Q: What does SevenNet-0 (machine-learned potential) give for Zn4RhSc [F-43m, no. 216] (remark: without LO-TO splitting)?
A: The highest phonon wavenumber at q = 0 (without LO–TO splitting) is 331 cm^-1.